DFT results

Compound, System, Functional, Remark, Result
outward diffusion of F at the Si/Ti-terminated C54-TiSi2(131) surface, "axes a < b < c, the most weakly bound atom of an adsorbed layer of 5.4 F atoms/nm² (4 per cell), with the others left on the surface, from its most stable site 2.15 to 4.3 Å deep to that up to 2.15 Å deep", BEEF-vdW + harmonic transition-state theory on rescaled rev-vdW-DF2 geometries and vibrations, "not checked against measurements; metastable, as a structure with a displaced host atom lies lower; the saddle leads to a state with a displaced host atom", decimal logarithm of the rate constant k in reciprocal seconds at 200 °C -0.5; decimal logarithm of the rate constant k in reciprocal seconds at 300 °C 1.8; decimal logarithm of the rate constant k in reciprocal seconds at 400 °C 3.5
inward transport of silicon atoms at the (111)-oriented iridium surface, "silicon at 1.7 atoms/nm², surface-to-subsurface, from the lowest-energy surface site to the lowest-energy site 2.15–4.3 Å deep", BEEF-vdW + harmonic transition-state theory on rescaled rev-vdW-DF2 geometries and vibrations, not checked against measurements; the saddle leads to a state with a displaced host atom, decimal logarithm of the rate constant k in reciprocal seconds at 200 °C -33.2; decimal logarithm of the rate constant k in reciprocal seconds at 300 °C -25.2; decimal logarithm of the rate constant k in reciprocal seconds at 400 °C -19.7
outward H migration at ferromagnetic Co(0001), "the weakest-bound atom of a 10.5 H atoms/nm² adlayer (5 per cell), others kept on the surface, from its most stable site 2.15–4.3 Å deep to its most stable site within 2.15 Å below the surface, tunnelling neglected", RPBE + harmonic transition-state theory on rescaled rev-vdW-DF2 geometries and vibrations, not checked against measurements, decimal logarithm of the rate constant k in reciprocal seconds at 200 °C 6.3; decimal logarithm of the rate constant k in reciprocal seconds at 300 °C 7.5; decimal logarithm of the rate constant k in reciprocal seconds at 400 °C 8.3
O diffusing outward at the W(100) surface, "1.2 O atoms/nm², from the most stable subsurface site within 2.15 Å of the surface to the most stable surface site", RPBE + harmonic transition-state theory on rescaled rev-vdW-DF2 geometries and vibrations, the same calculation in rev-vdW-DF2 missed its lab check, decimal logarithm of the rate constant k in reciprocal seconds at 200 °C 6.2; decimal logarithm of the rate constant k in reciprocal seconds at 300 °C 7.3; decimal logarithm of the rate constant k in reciprocal seconds at 400 °C 8.0
H diffusing outward at the Pt(111) surface, "the weakest-bound atom of a 10.6 H atoms/nm² adlayer (5 per cell), others kept on the surface, from its most stable site 2.15–4.3 Å deep to its most stable site within 2.15 Å below the surface, tunnelling neglected", rev-vdW-DF2 + harmonic transition-state theory, not checked against measurements, decimal logarithm of the rate constant k in reciprocal seconds at 200 °C 12.3; decimal logarithm of the rate constant k in reciprocal seconds at 300 °C 12.4; decimal logarithm of the rate constant k in reciprocal seconds at 400 °C 12.5
"a-SiOCN (11 at.% H, Si40O40N18C10H14 supercell)", "reaction Si-N + H2S → Si-SH + H-N of one molecule with one Si-N bond, single bond of length 1.72 Å chosen for a low saddle-point energy, nearest neighbours 1 O and 3 N for the attacked Si, 1 H and 2 Si for the leaving N, angles to the bond at the latter 116° and 116°", transition-state theory on r2SCAN+rVV10, not checked against measurements; the glass is a bond-switching model; may be several orders of magnitude too high; the attacked bond doesn't fully break; no tunnelling or back reaction, "decadic logarithm of the rate coefficient in s⁻¹ for a molecule in the site neighbouring the bond at 25 °C -1.1; log₁₀ k_eff (effective rate per bond in s⁻¹, equilibrium with 1 bar gas, 25 °C) -1.2"
inward N diffusion step at the TiSi(210) surface terminated by Si and Ti, "axes b < c < a, 1.0 N atoms/nm², from its most stable site on the surface to that up to 2.15 Å deep", r2SCAN+rVV10 + harmonic transition-state theory on rescaled rev-vdW-DF2 geometries and vibrations, not checked against measurements; a lower route may have been missed, decimal logarithm of the rate constant k in reciprocal seconds at 200 °C -1.6; decimal logarithm of the rate constant k in reciprocal seconds at 300 °C 1.0; decimal logarithm of the rate constant k in reciprocal seconds at 400 °C 2.8
O in-diffusion at Al-terminated NiAl(100), "from the most stable adsorbed state of O to its most stable absorbed state at depth ≤ 2.15 Å, at 1.5 atoms/nm²", rev-vdW-DF2 + harmonic transition-state theory, "not checked against measurements; run without spin, though it may be magnetic", decimal logarithm of the rate constant k in reciprocal seconds at 200 °C -20.5; decimal logarithm of the rate constant k in reciprocal seconds at 300 °C -14.7; decimal logarithm of the rate constant k in reciprocal seconds at 400 °C -10.6